(OH + H)/Si(100)-(2×1) (one pair per dimer, all OH on one side of the row), surface Si atom (bonded to H and 2 Si, and to C of the adsorbate; 1.4 Å below the adsorbate-free surface's top heavy atom) beside reacted CH2 (inserted into a surface Si-Si bond), coverage 0.85 × 10¹⁴ cm⁻² | r2SCAN+rVV10 (remark: the surface is metastable, as it has a lower form; other products may be lower) | bond length d(Si-H): 1.50 angstrom | interatomic distance between bonded Si atoms: 2.35 angstrom | bond length between surface Si and adsorbate C: 1.89 angstrom